{"compound": "CaCuO₂", "space_group": "Cmmm, #65", "method": "a test of r²SCAN+U's magnetic order (no splitting calculated)", "remark": "not an altermagnet", "HSE06 mean altermagnetic band splitting [eV]": 0.000}
{"compound": "FeMoO4", "space_group": "I41md", "method": "HSE06", "HSE06 mean altermagnetic band splitting [eV]": 0.132}
{"compound": "paramontroseite VO₂", "space_group": "Pnma, #62", "method": "a test of r²SCAN+U's magnetic order (no splitting calculated)", "HSE06 mean altermagnetic band splitting [eV]": 0.000}
{"compound": "MnPd₂F₆", "space_group": "P4₂/mnm, #136", "method": "a study of an altermagnet's splitting in HSE06 (with r²SCAN+U's k-mesh correction)", "remark": "from a coarse k-mesh", "HSE06 mean altermagnetic band splitting [eV]": 0.032}